Calculated properties

[r2SCAN] monoclinic Ca15CdGe16O48(11-1) (Cm): surface energy = 1.29 J/m^2